Calculated properties

Ti3Pd4Sb4 (space group I-42m), p-type transport by r²SCAN+SOC (remark: The undoped crystal's own electrons and holes change the coefficient by 10 μV/K or more up to 10¹⁸ per cm³ at 600 K and up to 10¹⁹ at 900 K, and the second set's often at heavier doping and lower temperature too. Those values hang on the gap, and on giving electrons and holes the same relaxation time) -> 600 K Seebeck coefficient when doped to 1e+18 carriers per cubic centimeter 606 μV/K, 600 K Seebeck coefficient when doped to 1e+19 carriers per cubic centimeter 530 μV/K, 600 K Seebeck coefficient when doped to 1e+20 carriers per cubic centimeter 336 μV/K, 600 K Seebeck coefficient when doped to 1e+21 carriers per cubic centimeter 155 μV/K
InTiF5 (space group Immm), holes by HSE06+SOC -> 600 K Seebeck coefficient when doped to 1e+18 carriers per cubic centimeter 668 μV/K, 600 K Seebeck coefficient when doped to 1e+19 carriers per cubic centimeter 470 μV/K, 600 K Seebeck coefficient when doped to 1e+20 carriers per cubic centimeter 276 μV/K, 600 K Seebeck coefficient when doped to 1e+21 carriers per cubic centimeter 104 μV/K
HfGeO4 (space group I41/amd), holes by HSE06+SOC -> 600 K Seebeck coefficient when doped to 1e+18 carriers per cubic centimeter 819 μV/K, 600 K Seebeck coefficient when doped to 1e+19 carriers per cubic centimeter 620 μV/K, 600 K Seebeck coefficient when doped to 1e+20 carriers per cubic centimeter 423 μV/K, 600 K Seebeck coefficient when doped to 1e+21 carriers per cubic centimeter 228 μV/K
GeSiS3 (space group P21/c), p-type transport by r²SCAN+SOC -> 600 K Seebeck coefficient when doped to 1e+18 carriers per cubic centimeter 725 μV/K, 600 K Seebeck coefficient when doped to 1e+19 carriers per cubic centimeter 526 μV/K, 600 K Seebeck coefficient when doped to 1e+20 carriers per cubic centimeter 328 μV/K, 600 K Seebeck coefficient when doped to 1e+21 carriers per cubic centimeter 131 μV/K
Fe(C4H4N8)(SCN)2·2H2O (space group P-1), electrons by r²SCAN+SOC (remark: The undoped crystal's own electrons and holes change the coefficient by 10 μV/K or more up to 10¹⁹ per cm³ at 600 K and up to 10²⁰ at 900 K, and the second set's often at heavier doping and lower temperature too. Those values hang on the gap, and on giving electrons and holes the same relaxation time. r2SCAN usually makes a gap too narrow. HSE06 gives these bands a gap of 1.83 eV; The electrons are so heavy that they may hop rather than move in bands, which the calculation assumes) -> 600 K Seebeck coefficient when doped to 1e+18 carriers per cubic centimeter -123 μV/K, 600 K Seebeck coefficient when doped to 1e+19 carriers per cubic centimeter -469 μV/K, 600 K Seebeck coefficient when doped to 1e+20 carriers per cubic centimeter -341 μV/K, 600 K Seebeck coefficient when doped to 1e+21 carriers per cubic centimeter -135 μV/K
ordered Mg0.5Zn0.5SiP2 (space group I-4), p-type transport by HSE06+SOC -> 600 K Seebeck coefficient when doped to 1e+18 carriers per cubic centimeter 649 μV/K, 600 K Seebeck coefficient when doped to 1e+19 carriers per cubic centimeter 453 μV/K, 600 K Seebeck coefficient when doped to 1e+20 carriers per cubic centimeter 272 μV/K, 600 K Seebeck coefficient when doped to 1e+21 carriers per cubic centimeter 129 μV/K
CuSnSeF (space group P4/nmm), electrons by HSE06+SOC -> 600 K Seebeck coefficient when doped to 1e+18 carriers per cubic centimeter -582 μV/K, 600 K Seebeck coefficient when doped to 1e+19 carriers per cubic centimeter -386 μV/K, 600 K Seebeck coefficient when doped to 1e+20 carriers per cubic centimeter -204 μV/K, 600 K Seebeck coefficient when doped to 1e+21 carriers per cubic centimeter -79 μV/K
BiSbO3 (space group Pnnm), electrons by r²SCAN+SOC -> 600 K Seebeck coefficient when doped to 1e+18 carriers per cubic centimeter -631 μV/K, 600 K Seebeck coefficient when doped to 1e+19 carriers per cubic centimeter -433 μV/K, 600 K Seebeck coefficient when doped to 1e+20 carriers per cubic centimeter -239 μV/K, 600 K Seebeck coefficient when doped to 1e+21 carriers per cubic centimeter -80 μV/K
BaGa4O7 (space group C2/c), electrons by HSE06+SOC -> 600 K Seebeck coefficient when doped to 1e+18 carriers per cubic centimeter -459 μV/K, 600 K Seebeck coefficient when doped to 1e+19 carriers per cubic centimeter -265 μV/K, 600 K Seebeck coefficient when doped to 1e+20 carriers per cubic centimeter -101 μV/K
4H-AlN (space group P63mc), electrons by HSE06+SOC -> 600 K Seebeck coefficient when doped to 1e+18 carriers per cubic centimeter -571 μV/K, 600 K Seebeck coefficient when doped to 1e+19 carriers per cubic centimeter -374 μV/K, 600 K Seebeck coefficient when doped to 1e+20 carriers per cubic centimeter -187 μV/K, 600 K Seebeck coefficient when doped to 1e+21 carriers per cubic centimeter -64 μV/K
Hf2Pt2GaSb (space group I-42d), p-type transport by HSE06+SOC -> 600 K Seebeck coefficient when doped to 1e+18 carriers per cubic centimeter 620 μV/K, 600 K Seebeck coefficient when doped to 1e+19 carriers per cubic centimeter 422 μV/K, 600 K Seebeck coefficient when doped to 1e+20 carriers per cubic centimeter 230 μV/K, 600 K Seebeck coefficient when doped to 1e+21 carriers per cubic centimeter 79 μV/K
RbVO2(SeO4)·3H2O (space group P21), p-type transport by r²SCAN+SOC (remark: The holes are so heavy that they may hop rather than move in bands, which the calculation assumes) -> 600 K Seebeck coefficient when doped to 1e+18 carriers per cubic centimeter 786 μV/K, 600 K Seebeck coefficient when doped to 1e+19 carriers per cubic centimeter 588 μV/K, 600 K Seebeck coefficient when doped to 1e+20 carriers per cubic centimeter 389 μV/K, 600 K Seebeck coefficient when doped to 1e+21 carriers per cubic centimeter 184 μV/K